Simulation summary

short-circuited Pt(001)/BaTiO3(001)/Pt(001) capacitor with a tetragonal P4mm film, 17 cation planes thick, ending in TiO2, fcc Pt strained to fit the film, abrupt single-domain model, with Al in place of all the outermost cations at its top interface, polarized toward the top interface, reached by spontaneous reversal from the opposite polarity, at the interface that the polarization points toward | r2SCAN+rVV10 (remark: not checked against measurements) | interfacial O–Pt contact density (O in the film, Pt in the electrode) 12.7 per nm² | minimum O(film)–Pt(electrode) interatomic distance d_min 2.11 Å | mean contact distance d(O_film–Pt_electrode) 2.11 Å | interfacial Al–Pt contact density (Al in the film, Pt in the electrode) 25.4 per nm² | minimum Al(film)–Pt(electrode) interatomic distance d_min 2.94 Å | mean contact distance d(Al_film–Pt_electrode) 2.94 Å
short-circuited Pt(001)/PbZr0.5Ti0.5O3(001)/Pt(001) capacitor with a tetragonal P4mm film, 16 cation planes thick, ending in (Zr,Ti)O2 below and PbO above, ordered alloy, fcc Pt strained to fit the film, abrupt single-domain model, polarized away from the top interface, at the interface that the polarization points toward | r2SCAN+rVV10 (remark: not checked against measurements) | interfacial O–Pt contact density (O in the film, Pt in the electrode) 3.1 per nm² | minimum O(film)–Pt(electrode) interatomic distance d_min 2.20 Å | mean contact distance d(O_film–Pt_electrode) 2.20 Å | interfacial Ti–Pt contact density (Ti in the film, Pt in the electrode) 12.6 per nm² | minimum Ti(film)–Pt(electrode) interatomic distance d_min 2.86 Å | mean contact distance d(Ti_film–Pt_electrode) 2.91 Å